## CaAl2O4(010) in P2_1/m, monoclinic, 9.4 Å film
r2SCAN results
E_vac − E_CBM: 0.97 eV

## Pt2Cu3Al2 in R3m, rhombohedral
HSE06 results
remark: doubtful: it includes the strain energy of another functional's geometry
formation energy from the elements: -0.28 eV atom⁻¹

## NiAs-type AlAs in P63/mmc, Cu substituting for Al, 8.33% Cu
HSE06 results
electronic density of states near the Fermi level (within about 0.4 eV): 0.264 states/eV per atom

## Ti2N in P-31m, (10-10) surface, 11.8 Å film
r2SCAN results
electronic density of states near the Fermi level (within about 0.2 eV): 0.713 states/eV per atom

## ordered Bi2Se0.5Te2.5 in P2/m, monoclinic
HSE06+D3 results
average volume per atom: 33.6 A^3/atom

## GdCr2Si2 in I4/mmm, tetragonal
HSE06 results
calculated energy gap: 0.00 eV

## FeCo5Al6 in Cmmm, orthorhombic
EAM (force field) results
average volume per atom: 13.1 A^3/atom

## In2GaSb3(110) in C2/m, monoclinic, 8.6 Å film
HSE06 results
calculated energy gap: 0.00 eV

## Mg2Pd3Sn2 in R3m, neutral Mg-on-Pd antisite (site 1 of 3), 28-atom cell
r2SCAN results
maximum host-atom displacement: 0.240 Å

## ordered Ta0.5Nb0.5W3 in P4/mmm, tetragonal, Hf_{Ta} center, 1 in 4
r²SCAN-L results
electronic density of states near the Fermi level (within about 0.4 eV): 0.440 states/eV per atom

## ordered Pd5Zn0.75Cd0.25 in I4/mmm, tetragonal
r2SCAN results
calculated density: 11.30 g cm⁻³
average nearest-neighbour interatomic distance: 2.703 Å
cell parameter a: 5.627 Å
lattice parameter c: 22.62 Å
mean bond length at the Zn site for 12-fold coordination: 2.710 Å
mean bond length at the Cd site for 12-fold coordination: 2.736 Å

## In2AlSb3 in P1, Si substituting for Sb (next to 3 Al, 1 In and 2 Sb), 1 in 18
r2SCAN results
remark: doubtful: it includes the strain energy of another functional's geometry
ΔE_sub: 0.78 eV

## Sn3Si11C2 in P3m1
PET-MAD-S 1.6 (machine-learned potential) results
formation energy from the elements: 0.36 eV atom⁻¹

## Pd3AuSn2Sb6 in R-3, rhombohedral, neutral Sb_{Sn} center, 24-atom cell
MS0 results
electronic density of states near the Fermi level (within about 0.4 eV): 0.399 states/eV per atom

## Sc3ZnN(10-10) in R-3c, rhombohedral, 3.5 Å film
r²SCAN+D3(BJ) results
remark: doubtful: it includes the strain energy of another functional's geometry
surface energy per unit area: 1.84 J m⁻²

## RbKSc2As2O in I4mm
HSE06 results
calculated energy gap: 0.66 eV

## RhCo2Ni3Al6 in P4mm, tetragonal, Fe_{Rh} center, 1 in 4
PBEsol results
cell parameter a: 2.865 Å
lattice parameter c: 17.19 Å
average bond length at the dopant site (14 nearest neighbors): 2.665 Å
volumetric strain based on volume per atom: -0.622 %

## ordered Ga0.75Al0.25As in P3m1, trigonal, Bi_{As} center (site 1 of 4), 1 in 16
LDA results
remark: doubtful: it includes the strain energy of another functional's geometry
ΔE_sub: 1.24 eV

## InVO4, slab cut parallel to the (001) plane, about 7 Å thick
LDA results
calculated energy gap: 1.51 eV

## ordered NbW0.5Mo0.5S4 in Pm, monoclinic, Ta_{Nb} center (site 1 of 2), 1 in 4
rev-vdW-DF2 results
electronic density of states near the Fermi level (within about 0.4 eV): 0.496 states/eV per atom

## Ca5LaAg4Ga2 in I4mm, far pair
HSE06 results
electronic density of states near the Fermi level (within about 0.4 eV): 0.557 states/eV per atom

## RbMnVBr6(11-20) in P312, trigonal, 13.3 Å film
vdW-DF-cx results
electronic density of states near the Fermi level (within about 0.2 eV): 0.543 states/eV per atom
spin polarisation near the Fermi level: 100 %
largest local spin magnetic moment μ_spin: 4.603 Bohr magnetons

## Sc4In2AlN7 in Cm, monoclinic, neutral V_{Sc} center (site 1 of 4), 42-atom cell
HSE06 results
remark: doubtful
total spin magnetic moment of the cell: 3 Bohr magnetons

## CaMg2Rh in Pnma, orthorhombic
r2SCAN results
average volume per atom: 21.8 A^3/atom

## Fr4RbBr5(010) in Immm, orthorhombic, 10.9 Å film
HISS results
calculated minimum direct band gap: 5.438 eV

## 4H-ZnS in P63mc, Ti substituting for Zn (site 2 of 2), 1 in 16
PBEsol+DMFT results
maximum long-time d-shell magnetic moment in the paramagnetic phase: 1.905 Bohr magnetons
instantaneous d-shell moment (maximum over sites): 2.089 Bohr magnetons

## Zr2Ti4NbN7 in Immm, orthorhombic, Mn_{Ti} center (site 1 of 2), 12.5% Mn
HSE06 results
electronic density of states near the Fermi level (within about 0.4 eV): 0.287 states/eV per atom
spin polarisation near the Fermi level: -1.58 %
total spin magnetic moment of the cell: 4.542 Bohr magnetons
largest local spin magnetic moment μ_spin: 4.187 Bohr magnetons

## La2InSi2 in P4/mbm, Bi substituting for Si, 1 in 12
r²SCAN+SOC results
remark: doubtful: it includes the strain energy of another functional's geometry
ΔE_sub: 0.37 eV

## Zr2N2Te in P6_3/mmc, hexagonal
HISS results
electronic density of states near the Fermi level (within about 0.2 eV): 0.035 states/eV per atom

## ordered CdS0.4Se0.6(100) in Imm2, orthorhombic, 4.2 Å film
r2SCAN results
surface energy per unit area: 0.33 J m⁻²

## MgVRu2(110) in P4/mmm, tetragonal, 6.3 Å film
r2SCAN results
workfunction: 4.51 eV

## Sc6MnGa5(001) in Immm, orthorhombic, 13.9 Å film
HSE06 results
electronic density of states near the Fermi level (within about 0.2 eV): 0.256 states/eV per atom